TaKS3 (space group #9), element: K by PBEsol, harmonic → PBEsol rms displacement of K along one axis at 298 K 0.212 angstrom